First-principles data

According to vdW-DF-C09, a substitutional tin impurity at the antimony site (Sn_Sb) (next to 1 B) in monoclinic In3B2AlSb6 [P2] (1 in every 12 substituted) has an electronic density of states near the Fermi level (within about 0.4 eV) of 0.169 states/eV per atom.
According to LDA, trigonal SnGe3 [P3m1] has an electronic density of states near the Fermi level (within about 0.4 eV) of 0.115 states/eV per atom.
At the r2SCAN level, a substitutional gallium impurity at the tin site (Ga_Sn) (next to 3 Ge and 1 Si) in trigonal SnGeSi [P3m1] (12.5% Ga-doped) shows an electronic density of states near the Fermi level (within about 0.4 eV) of 0.109 states/eV per atom.
At the PBE+D3(BJ) level, a neutral missing sulfur atom (v_S) (site 1 of 3) in trigonal HfTaS3Se [P3m1] (24-site supercell) shows an electronic density of states near the Fermi level (within about 0.4 eV) of 0.344 states/eV per atom.
At the rVV10 level, a substitutional silicon impurity at the antimony site (Si_Sb) (site 2 of 2) in rhombohedral Ge3Sb2Se6 [R3m] (25% Si-doped) shows an electronic density of states near the Fermi level (within about 0.4 eV) of 0.272 states/eV per atom.
At the rSCAN level, a neutral missing zirconium atom (v_Zr) in hexagonal zirconium(III) nitride [P6_3/mmc] (biaxially strained by +1.5% in the (0001) plane, cell of 36 atoms) shows an electronic density of states near the Fermi level (within about 0.4 eV) of 0.257 states/eV per atom.
According to PBEsol, a substitutional niobium impurity at the zirconium site (Nb_Zr) (15-fold site) in monoclinic Zr2TiPtSi4 [Pm] (25% Nb-doped) has an electronic density of states near the Fermi level (within about 0.4 eV) of 0.531 states/eV per atom.
According to PBE+D3(BJ), a substitutional bromine impurity at the tellurium site (Br_Te) (next to 3 W) in trigonal WVS2Te2 [P3m1] (12.5% Br-doped) has an electronic density of states near the Fermi level (within about 0.4 eV) of 0.466 states/eV per atom, a spin polarisation near the Fermi level of -13.39 %, a net spin magnetic moment per cell of 2.088 Bohr magnetons and a maximum site-projected spin moment of 0.464 Bohr magnetons.
According to r2SCAN, a substitutional antimony impurity at the tin site (Sb_Sn) in hexagonal Si2GeSn [P-6m2] (1 in every 8 substituted) has an electronic density of states near the Fermi level (within about 0.4 eV) of 0.140 states/eV per atom.
According to rVV10, Br substituting for S (site 1 of 4) in Zr3PtS4Te4 [Pm] (1 in 8) has an electronic density of states near the Fermi level (within about 0.4 eV) of 0.273 states/eV per atom.
According to PBEsol, a substitutional cadmium impurity at the gallium site (Cd_Ga) (6-fold site) in trigonal Pt2Ga3 [P-3m1] (11.1% Cd-doped) has an electronic density of states near the Fermi level (within about 0.4 eV) of 0.256 states/eV per atom.
According to LDA, monoclinic Mo4SOSe3Te3 [Pm] has an electronic density of states near the Fermi level (within about 0.4 eV) of 0.337 states/eV per atom.
According to PBEsol, a neutral Nb vacancy in TaNbC2 [Pmm2] (32-atom cell) has an electronic density of states near the Fermi level (within about 0.4 eV) of 0.574 states/eV per atom.
According to r2SCAN, a neutral missing phosphorus atom (v_P) (site 1 of 2) in monoclinic SrZrNi4P4 [C2/m] (30-site supercell) has an electronic density of states near the Fermi level (within about 0.4 eV) of 0.415 states/eV per atom.
According to PBE, a substitutional nitrogen impurity at the silicon site (N_Si) (next to 1 C) in cubic Si7C [P-43m] (1 in every 28 substituted) has an electronic density of states near the Fermi level (within about 0.4 eV) of 0.129 states/eV per atom.
According to PBEsol, a neutral Si-on-Co antisite in CoSi2 [R-3m] (under -2.25% of biaxial strain in the (111) plane, 24-atom cell) has an electronic density of states near the Fermi level (within about 0.4 eV) of 0.252 states/eV per atom.